* corundum-type indium oxide(0001), 9.8 Å slab: HSE06@PBE computed bandgap 2.7 eV; vs lab value: bulk In2O3 (corundum (α), R-3c): optical gap = 3.7 eV
* Ag₃Al₄ (I4/mmm, #139): SevenNet-l3i5 (machine-learned potential) arithmetic mean of the Voigt and Reuss shear moduli 19.67 GPa, Young's modulus E in the Hill approximation 55.02 GPa, elastic constant C11 122.4 GPa, elastic constant C12 74.63 GPa, elastic constant C13 78.85 GPa, elastic constant C33 107.5 GPa
* Ni2GaSb (Pmn21), (100) surface, 7.3 Å film: PBEsol mean distance to the closest neighbouring atom 2.404 angstrom, film thickness t from the outermost nuclear positions 6.526 angstrom, shortest nearest-neighbor distance 2.364 angstrom
* CoGe (Pm-3m), (110) surface, 6.1 Å film: PBEsol E_surf 0.8 J m-2